Crystal & Space group & System & Method & Remark & Result \\
\hline
CH$_{4}$ on Rh(211) & - & - & r²SCAN+rVV10//rev-vdW-DF2 & the same calculation in rev-vdW-DF2 missed its lab check; the slab's lower magnetic state isn't used & adsorption energy (negative if bound) -0.36 eV \\
perovskite (CaTiO$_{3}$)_8 containing 1 Ti-site Al and 1 O-site F & - & lowest-energy configuration found, zero stress, space group P1, pseudocubic axes a ≤ b ≤ c, single-domain response at 0 K and constant strain & PBEsol & the same calculation in r2SCAN+rVV10 missed its lab check; seems to include a switch that may be irreversible; the cell is polar, so this may be a frozen ferroelectric's response; r2SCAN+rVV10 overestimates undoped CaTiO3's permittivity & permittivity between fields of ±1 MV/cm (along c) 157; polarization induced by 1 MV/cm (along c, in the stiffer sense) 8.27 μC/cm²; energy density stored at 1 MV/cm (along c, in the stiffer sense) 3.43 J/cm³; polarization induced by 1 MV/cm (along c, in the softer sense) 19.35 μC/cm²; energy density stored at 1 MV/cm (along c, in the softer sense) 6.55 J/cm³ \\
diamond-cubic Ge & - & substitutional S adjacent to substitutional N, at the measured lattice, charge +1, C3v symmetry, local vibrational mode: the only one, 2-fold degenerate & HSE06 & - & harmonic wavenumber (64-site cell, one k-point) 602 cm-1 \\
amorphous Si$_{3}$N$_{4}$ film surface with NH$_{2}$ and NH site densities of 4.3 and 4.3 nm⁻², respectively & - & reaction NH2* + Si(nBu)(OH)3 → C4H11O3Si* + NH3 (Si(nBu)(OH)3 = butyltrihydroxysilane), surface cell area 1.16 nm² & r²SCAN+rVV10 & its edge-sharing tetrahedra may be unusually reactive; one patch of a glass that a learned potential made; the slab has a lower form & length of the new Si-O bond in the product 1.64 Å \\
clean Si-Co-Si trilayer-terminated CoSi$_{2}$(111) & - & Si atom (bonded to 2 H and 2 N, and to Co of the surface) of intact adsorbed SiH2(NEt2)2, adsorption density 0.91 nm⁻² & RPBE ΔSCF on r²SCAN+rVV10 geometries & its lab check passed, but had no case like this; partly dissociated, with a bond stretched by over 18%; at best metastable, as a reacted form is lower & core-level Si 2p3/2 binding energy (from the Fermi level, calibrated to one measured line) 99.91 eV; core-level Si 2p3/2 binding-energy shift (relative to the substrate's own line) 0.41 eV \\
AbA BaC structure of the antiparallel (AP) bilayer with MgCl$_{2}$ above H-MoTe$_{2}$ & - & sites labeled bottom to top, uppercase for anions and lowercase for cations, strained to the same lattice parameter & LDA & not checked against measurements & interlayer spacing between the facing atomic planes 3.312 Å; electrostatic potential step (vacuum above minus below) 173.4 mV; interlayer shear mode of rigid layers 17.5 cm-1; interlayer breathing mode of rigid layers 34.0 cm-1 \\
amorphous InGaZnO$_{4}$ generated with a cooling rate of 3 K/ps & - & O atom (bonded to 2 In and 1 Ga; 3.04 Å from the defect) at an O vacancy (charge 0; the missing O was bonded to 3 In and 1 Zn; nearest metals Zn at 1.7 Å, In at 1.8 Å, In at 2.6 Å, In at 3.1 Å and In at 3.3 Å) & r2SCAN & such values missed their lab check; a learned potential made the glass & quadrupole coupling C_Q of ¹⁷O 5.85 MHz; field-gradient asymmetry η 0.29 \\
gas-phase dissociative electron attachment e⁻ + nPrCOOH → nPr + HOCO⁻ & - & parent molecule: butyric acid & CCSD(T)//ωB97X-D3(BJ) & not checked against measurements & thermochemical threshold energy at 0 K 2.52 eV \\
monoclinic HfO$_{2}$ & - & P at the O position, charge 0, spin 1/2, on the O site with 3 Hf at a mean 2.08 Å, about C1 symmetry, nucleus: O with 3 Hf at 2.02 to 2.25 Å, 2.63 Å from the atom with the most spin & HSE06 & this charge is never the stable one & principal ¹⁷O hyperfine value (smallest in size) -6.83 MHz; principal ¹⁷O hyperfine value (middle in size) -7.08 MHz; principal ¹⁷O hyperfine value (largest in size) -36.9 MHz; core-polarization part of the isotropic ¹⁷O hyperfine coupling 8.26 MHz \\
an extra Mo atom in amorphous Al2O3 & - & charge +1, mean over cells' lowest sites & r2SCAN & this method missed its lab check; a learned potential made the glass & distance from Mo to its nearest atom 2.10 Å \\
bare Ru(0001) & - & reaction HfCp(NMe2)3 → C11H22HfN3* + H* (by C-H scission; HfCp(NMe2)3 = (cyclopentadienyl)tris(dimethylamido)hafnium) at a full inhibitor layer of ethanethiol (bound by EtSH → C2H5S* + ½ H2; 6.3 per nm²), less one molecule per cell,, 1.57 nm² cell & optB88-vdW//r²SCAN+rVV10 & not checked against measurements; other bonds change too; the inhibitors move aside, over an unknown barrier & reaction energy (from the separated reactants to the adsorbed products) 0.51 eV \\
the gas-phase reaction SnMe3(NEt2) → SnMe2(NEt2) + Me & - & - & CCSD(T)//PBE0-D3(BJ) & - & bond dissociation enthalpy at 298 K 281.0 kJ/mol \\
dissociative electron capture by gaseous ZrOF$_{2}$ to give ZrF$_{2}$ + O⁻ & - & - & B2GP-PLYP-D3(BJ)//ωB97X-D3(BJ) & not checked against measurements; a ground state's spin is unsure & thermochemical threshold energy at 0 K 6.22 eV \\
Mo(N(CH3)2)4 adsorbed on Mo(110) precovered with 1.7 N(CH3)2 per nm² & - & supercell area of 1.75 nm² & r²SCAN+rVV10//rev-vdW-DF2 & the same calculation in rev-vdW-DF2 missed its lab check on clean surfaces; an adsorbed state may be short-lived & change in adsorption energy from the clean surface (positive if weaker) 0.42 eV \\
free-standing (211) slab of antipolar orthorhombic (Pbca) ZrO$_{2}$ with 5 cation layers & - & 10.1 × 5.3 × 5.1 Å cell setting, +1.5% equibiaxial strain, adsorbate-free & r²SCAN+rVV10 & this method missed its lab check & change from the bulk in the spacing between cation layers 1 and 2 (counted from the surface, mean of both faces) 0.3 %; change from the bulk in the spacing between cation layers 2 and 3 (counted from the surface, mean of both faces) 0.2 % \\
clean Pt(111) & - & reaction SiMe2(NMe2)2 → C6H17N2Si* + H* (by C-H scission; SiMe2(NMe2)2 = bis(dimethylamino)dimethylsilane), surface cell area 1.07 nm² & optB88-vdW//r²SCAN+rVV10 & not checked against measurements; its electronic state is in doubt & reaction energy (from the separated reactants to the adsorbed products) -1.82 eV \\
extra Zn atom in organosilicate glass (SiCOH), CH$_{2}$ bridge fraction 25% & - & charge state 0, averaged over the lowest-energy site in each cell & HSE06 on r²SCAN geometries & not checked against measurements; the glass is a bond-switching model & solution energy (against a free Zn atom) 0.16 eV \\
BN & F-43m & slip by 1/2[1-10] on the (111) plane, shuffle-set slip, in-plane biaxial strain of +2% (positive = tensile) & LDA on r²SCAN geometries & not checked against measurements & unstable stacking fault energy (relaxed only along the normal) 7348 mJ/m² \\
gaseous CoI2 & - & - & ωB97M-V//PBE0-D3(BJ) & spin-orbit coupling is treated only roughly & ground-state spin multiplicity 4 \\
decomposition of chemisorbed or physisorbed CH$_{3}$CH(CH$_{3}$)N to surface-bound CH$_{3}$C(CH$_{3}$)N and H on Al/Ni-terminated NiAl(110) & - & - & optB88-vdW//rev-vdW-DF2 & not checked against measurements & reaction energy (each species adsorbed separately) 0.37 eV \\
SiH3(NMe2) adsorbed on Si0.5Ge0.5(100)-(2×1), with one H on each dimer atom & - & coverage 0.82 per nm², intact & HSE06-D3//r²SCAN+rVV10 & not checked against measurements; one random arrangement of the alloy & adsorption energy (negative if bound) -0.50 eV \\
reaction Al(N(CH3)2)2(CH3)* → Al(N(CH3)2)2* + CH3* on Al-terminated Al3Ti(110) & - & - & rev-vdW-DF2 & - & Al-C distance in the transition state (breaking bond) 3.92 Å; magnitude of the transition state's imaginary frequency (rigid slab) 80 cm-1; net Bader charge on the adsorbate in the transition state -1.56 e; zero-point correction to the forward barrier -0.07 eV \\
the aqueous equilibrium C2H2O4 ⇌ C2HO4⁻ + H⁺ & - & ligand, in any protonation state: oxalate & ωB97M-V/SMD//B3LYP-D4 with 12 explicit outer waters plus a DLPNO-CCSD(T) correction found without them & the method's mean absolute error on like measurements is 1.0 log units & pKa at 25 °C 1.6 \\
BaTiO$_{3}$ with the perovskite structure & - & R3m phase, (111) film, biaxial strain of -2%, a ≤ b ≤ c in pseudocubic notation & r²SCAN+rVV10 & not checked against measurements; the cell is polar, so this may be a frozen ferroelectric's response & ionic polarization from formal charges 19.6 μC/cm² \\